r²SCAN+rVV10 gives Ce1 Cs2 La2 S6 (C2/m) (absolute temperature 300 K) a κ_L along a of 2.7 W/mK, a lattice contribution to the b-axis thermal conductivity of 2.4 W/mK and a lattice thermal conductivity κ_l in the c direction of 1.4 W/mK.
r²SCAN+SOC predicts that holes in Ge4 S6 Si1 (Cc) has a S (300 K, doping 1e+18 cm⁻³) of 584 uV/K, a S (300 K, doping 1e+19 cm⁻³) of 387 uV/K, a S (300 K, doping 1e+20 cm⁻³) of 202 uV/K and a S (300 K, doping 1e+21 cm⁻³) of 53 uV/K.